Simulation summary

## copper (100) surface, bare before adsorption, with 7.9 × 10¹⁴ I atoms/cm² adsorbed, reaction HI(g) → I(surface) + 1/2 H2(g), 1.01 nm² cell
rev-vdW-DF2//r2SCAN+rVV10 results
remark: r2SCAN+rVV10 missed its lab check; a rebuilt layer, which a real surface needn't reach
mean reaction energy (from zero up to this coverage): -1.43 eV

## gaseous HfCl3(NC4H8), name: trichloro(pyrrolidino)hafnium
ωB97M-V without VV10//ωB97X-D3(BJ) results
dipole moment: 3.58 D

## α-Al2O3 (space group R-3c), C on Al's site next to interstitial H, charge 0, atom: C with 1 H at 1.04 Å and 3 O at 1.45 Å, part of the defect
r2SCAN ΔSCF results
remark: such values missed their lab check; less sure, as charge may have moved towards the hole
core-level C 1s binding-energy shift (relative to C on Al's site at charge +1): -2.77 eV
final-state (screening) part of the C 1s shift (relative to C on Al's site at charge +1): 0.22 eV

## the reaction Al(CH3CH(CH2)CH3)(CH3CH(CH3)O)* → Al(CH3CH(CH3)O)* + CH3CH(CH2)CH3* on Al-terminated γ-TiAl(110)
rev-vdW-DF2 results
remark: this method missed its lab check
activation barrier from the adsorbed reactant: 0.98 eV

## aqueous conversion of [Cu(CN)(H2O)3] (roughly tetrahedral, singlet, ligand bound by 1 C) to [Cu(CN)(H2O)] (linear, singlet, ligand bound by 1 C), balanced by liquid water; ligand, in any protonation state: cyanide
ωB97M-V/SMD//B3LYP-D4 with no outer waters results
remark: not checked against measurements
standard Gibbs energy change at 25 °C: -9.5 kJ/mol

## amorphous SiO₂ surface with OH at an areal density of 4.1 nm⁻², C atom (in a molecule with no bond to the surface; bonded to 2 H and 2 C; 1.3 Å below the adsorbate-free surface's top heavy atom) of intact adsorbed BuSH, coverage 0.69 per nm²
HSE06 ΔSCF on r2SCAN+rVV10 geometries results
remark: its lab check passed, but had no case like this; one small patch, and a learned potential made the glass; the surface is metastable, as it has a lower form
core-level C 1s binding energy (from the vacuum level of the adsorbate-free surface, calibrated to one measured line): 289.88 eV

## AlN(0001), with NH2 on three in four of the top Al atoms and NH3 on the rest, band of the torsion of NH2 bonded to Al (mixed with the wag of NH2 bonded to Al; the higher in wavenumber of 2 such; one mode per cell), 1.0 nm² cell
PBEsol results
remark: not checked against measurements; the slab has an unscreened polarization field
infrared intensity (per cell, field normal to the surface): 0.0 km/mol

## amorphous oxide with a metal composition of In:Ga:Zn = 3:1:2, In atom (bonded to 6 O; 3.53 Å from the defect) at interstitial H (charge -1; as H on metal; nearest metals Zn at 1.7 Å, In at 1.9 Å, In at 2.8 Å, Zn at 3.0 Å and Zn at 3.2 Å)
r2SCAN results
remark: not checked against measurements; a learned potential made the glass; usually not the lowest form at this charge; includes a lasting rearrangement of the glass; without the cell's charged background, about 0.2 eV higher per unit of positive charge; with the core hole its sign may differ
initial-state In 1s binding-energy shift (relative to its element's mean in the defect-free film): 0.08 eV
initial-state In 1s binding-energy shift (relative to the same atom without the defect): 0.00 eV